| crystal | symmetry | functional | E$_{form}$ [eV/atom] |
|---|---|---|---|
| Na2MgF4 | I4/mmm | DFT-r2SCAN | -3.29 |
| elpasolite ScNaK$_2$F$_6$ | - | r²SCAN+rVV10 | -3.61 |
| hexagonal intermetallic PrPdCd4 | P-6m2 | DFT-r2SCAN | -0.39 |
| Al$_4$Zn$_2$TiHf | P4/mmm, No. 123 | DFT-r2SCAN | -0.42 |